compound; system; method; remark; migration barrier E_m, [010] direction [eV]; migration barrier E_m, [1̄01] direction [eV]; lowest-direction migration energy relative to bulk [eV]; migration barrier in the easiest direction minus the bulk's, plus the segregation energy [eV]
interstitial diffusion of H along the (101) twin boundary of the C54 phase of TiSi₂; taking a as the shortest and c as the longest cell axis; RPBE; not checked against measurements; 0.43; 0.42; 0.04; 0.10